When a substitutional yttrium dopant in ferrite (Fe) is calculated with RPBE, the local moment on the solute is -0.2 μB and the change in the total moment from the defect is -2.6 μB.